Calculated properties

Calculations on the reaction Ru(PhEt)(Et-chd) → Ru(PhEt)* + Et-chd (with further changes of bonds; Ru(PhEt)(Et-chd) = (1-ethyl-1,4-cyclohexadiene)(ethylbenzene)ruthenium) on (0001)-oriented 4H-SiC whose topmost Si atoms each carry one OH (10 Pa gas pressure, 0.98 nm² cell) with transition-state theory on optB88-vdW//r2SCAN+rVV10 (remark: r2SCAN+rVV10 missed its lab check on sticking probabilities; a lower path may exist; crowded by its periodic images; from a constrained structure, not a true saddle; on the hexagonally stacked one of this polytype's two terraces; other bonds change too; with estimated vibrations) yield a log10 of the net rate per site in s⁻¹, ignoring competing reactions (150 °C) of -19.2, a log10 of the net rate per site in s⁻¹, ignoring competing reactions (250 °C) of -15.8, a log10 of the net rate per site in s⁻¹, ignoring competing reactions (350 °C) of -13.4 and a log10 of the net rate per site in s⁻¹, ignoring competing reactions (450 °C) of -11.7.
Calculations on (2,4-dimethylpentadienyl)(ethylcyclopentadienyl)ruthenium adsorbed on bare Co(0001) slab (surface cell area 0.84 nm²) with r2SCAN+rVV10 (remark: a lower, reacted state exists) yield a molecular adsorption energy (negative if bound) of -1.24 eV.
Calculations on the reaction Hf(NMe2)4 → C8H23HfN4* + H* (by C-H scission; Hf(NMe2)4 = tetrakis(dimethylamido)hafnium) at a full inhibitor layer of octylphosphonic acid (bound by OctPO3H2 → PC8H18O3* + ½ H2; 5.4 per nm²) on bare W(110) slab (surface cell area 1.48 nm²) with rev-vdW-DF2//r2SCAN+rVV10 (remark: not checked against measurements; a surface atom is drawn up, over an unknown barrier; from a constrained structure, not a true saddle; its electronic state is in doubt) yield a transition-state energy (relative to the separated reactants) of 13.03 eV, an activation barrier (from the adsorbed state) of 13.57 eV and a shift of the transition-state energy by the inhibitor (inhibited less uninhibited surface, each at its best site) of 16.07 eV.
With transition-state theory on rev-vdW-DF2//r2SCAN+rVV10, we obtain for the reaction Hf(NMe2)4 → HfC8H24N4(H)* (in which the surface's O-H bond parts, with what it took from the surface in brackets; Hf(NMe2)4 = tetrakis(dimethylamido)hafnium) at a full inhibitor layer of butyl(dimethylamino)dimethylsilane (bound by SiMe2(nBu)(NMe2) + H* → SiC6H15* + C2H7N; 2.5 per nm²), less one molecule per cell, on amorphous HfO2 surface bearing 6.7 OH groups per nm² (10 Pa gas pressure, 1.19 nm² cell) (remark: not checked against measurements; one patch of a glass that a learned potential made; with estimated vibrations) a log10 of the rate constant of the reaction from the adsorbed state in s⁻¹ (250 °C) of 12.1.
With rev-vdW-DF2//r2SCAN+rVV10, we obtain for the reaction [C5H7O2]* + Ru(cymene)(chd) → [C5H7O2]Ru(cymene)* + chd (Ru(cymene)(chd) = (1,3-cyclohexadiene)(p-cymene)ruthenium) at a full inhibitor layer of acetylacetone (enol) (bound by Hacac → C5H7O2* + ½ H2; 3.4 per nm²), less one molecule per cell, on clean (100)-oriented TiN surface (surface cell area 1.78 nm²) (remark: not checked against measurements; a higher saddle may lie on the way; from a constrained structure, not a true saddle) a transition-state energy (relative to the separated reactants) of 2.45 eV.
Calculations on tricarbonyl(trimethylenemethane)ruthenium adsorbed on a full inhibitor layer of (dimethylamino)trimethylsilane (bound by SiMe3(NMe2) → SiC5H14N* + ½ H2; 1.9 per nm²) on bare Ru(0001) slab (surface cell area 1.57 nm²) with optB88-vdW//r2SCAN+rVV10 (remark: not checked against measurements; it binds more strongly between the inhibitors) yield a molecular adsorption energy (negative if bound) of -0.55 eV.
With transition-state theory on optB88-vdW//r2SCAN+rVV10, we obtain for the reaction Mo(CO)3(cht·H)* + H2 → Mo(CO)2(cht·H)(H2)* + CO on a-TiO2:OH (4.1 per nm²) with O-Mo(CO)3(cht·H)* from the O-H* + Mo(cht)(CO)3 step (10 Pa gas pressure, 1.46 nm² cell) (remark: not checked against measurements; a lower path may exist; one patch of a glass that a learned potential made; the ligand could probably leave far faster unaided) a log10 of the net rate per site in s⁻¹, ignoring competing reactions (150 °C) of -7.0, a log10 of the net rate per site in s⁻¹, ignoring competing reactions (250 °C) of -4.7, a log10 of the net rate per site in s⁻¹, ignoring competing reactions (350 °C) of -3.2 and a log10 of the net rate per site in s⁻¹, ignoring competing reactions (450 °C) of -2.2.
With rev-vdW-DF2//r2SCAN+rVV10, we obtain for the reaction MoF6 → MoF5* + F* at a full inhibitor layer of butylphosphonic acid (bound by BuPO3H2 → PC4H10O3* + ½ H2; 5.9 per nm²) on bare Mo(110) slab (surface cell area 1.54 nm²) (remark: not checked against measurements; a structure isn't fully relaxed; from a constrained structure, not a true saddle; its electronic state is in doubt; the adsorbed precursor is ionized, so this holds only at about one per cell; the inhibitors move aside, over an unknown barrier) an activation barrier (from the adsorbed state) of 6.45 eV.
Calculations on (1-ethyl-1,4-cyclohexadiene)(ethylbenzene)ruthenium adsorbed on amorphous Si3N4 surface with 4.3 F atoms and 4.3 NH groups per nm² (surface cell area 1.16 nm²) with r2SCAN+rVV10 (remark: crowded by its periodic images; one patch of a glass that a learned potential made; the slab has a lower form) yield a shortest distance from the molecule's H to the surface's F of 2.28 Å, an elongation of the molecule's most stretched Ru-C bond on adsorption of 3 % and a net Bader charge of the adsorbed molecule of 0.03 e.
Calculations on the reaction [C7H18NO2Si]* + Ru(tmm)(CO)3 → [C7H18NO2Si]Ru(tmm)(CO)2* + CO (Ru(tmm)(CO)3 = tricarbonyl(trimethylenemethane)ruthenium) at a full inhibitor layer of (3-aminopropyl)triethoxysilane (bound by APTES + H* → SiC7H18NO2* + C2H6O; 0.7 per nm²) on SiOCH model surface of methylated a-SiO2 (2.8 Si-CH3/nm², 1.4 OH/nm²) (10 Pa gas pressure, 1.45 nm² cell) with transition-state theory on rev-vdW-DF2//r2SCAN+rVV10 (remark: not checked against measurements; an unconfirmed saddle; one patch of a glass that a learned potential made; the slab may have a lower form; with estimated vibrations) yield a log10 of the net rate per site in s⁻¹, ignoring competing reactions (150 °C) of -15.8, a log10 of the net rate per site in s⁻¹, ignoring competing reactions (250 °C) of -12.9 and a log10 of the net rate per site in s⁻¹, ignoring competing reactions (350 °C) of -10.9.
With r2SCAN+rVV10, we obtain for the reaction Si-H* + MoOCl4 → Si-(MoOCl4·H)* on H-terminated Si(110) (one H per top-layer Si atom) (surface cell area 1.25 nm²) (remark: this method missed its lab check on barriers; the path was followed in a higher electronic state) a transition-state energy (relative to the separated reactants) of 0.57 eV.
Calculations on the reaction CoCp(CO)2 → Co(CO)2* + C5H5* (CoCp(CO)2 = dicarbonyl(cyclopentadienyl)cobalt) on bare Cu(111) slab (surface cell area 0.88 nm²) with r2SCAN+rVV10 (remark: this method missed its lab check on barriers; a lower path may exist; a structure isn't fully relaxed; its electronic state is in doubt; the path was followed in a higher electronic state; the saddle may be that of another motion) yield an activation barrier (from the adsorbed state) of 0.60 eV and a transition-state energy (relative to the separated reactants) of -0.74 eV.